Simulation summary

## YZrInGa (No. 99), on the lattice of ScZrInGa
GGA-PBEsol results
remark: doubtful
mean Fermi velocity: 3.070 10⁵ m/s

## ordered In0.5Ga0.5Al2PBi2 (No. 8)
GGA-PBEsol results
calculated band gap: 0.00 eV

## Ti4TaNbMo6 (Cm)
PET-OMat-S (machine-learned potential) results
transverse speed of sound in a polycrystal: 2.350 km/s
elastic Debye temperature: 311.1 K

## Ag2InGaGeO6 (No. 5)
PBEsol+D3(BJ) results
remark: doubtful: it includes the strain energy of another functional's geometry
energy of mixing from Ag2In2GeO6 and Ag2Ga2GeO6 in the C2/m structure: 5.592 meV/atom

## ordered Mg0.5Cd0.5S0.5Te0.5 (No. 160)
GGA-PBEsol results
volume: 28.3 Å³ per atom

## Sc3Ni2Zn (P4/mmm)
r²SCAN results
density of states within about 0.2 eV of the Fermi level: 0.596 states/eV per atom

## OsOI2 (No. 71)
optB88-vdW results
density of states within about 0.2 eV of the Fermi level: 0.375 states/eV per atom
mean Fermi velocity: 5.737 10⁵ m/s

## AgGaGeSeS3 (No. 1)
r²SCAN results
electron effective mass: 0.28 electron masses

## LuAsS2 (Cm)
PET-MAD-S 1.6+D3(BJ) (machine-learned potential) results
remark: without LO-TO splitting
highest zone-center phonon: 369 cm⁻¹

## NaCeSe2 (No. 166)
r²SCAN results
remark: without LO-TO splitting
highest zone-center phonon: 182 cm⁻¹

## C (R-3m), +3.6% shear strain between [1-100] and [0001]
LDA results
remark: doubtful: the k-mesh, or the interpolation on it, may be too coarse; without LO-TO splitting
highest zone-center phonon: 1606 cm⁻¹
lab value: unstrained C (diamond, Fd-3m): highest zone-centre phonon 1332 cm⁻¹ (single crystal, Raman)

## AgBiSTe (No. 160)
LDA results
remark: without LO-TO splitting
highest zone-center phonon: 182 cm⁻¹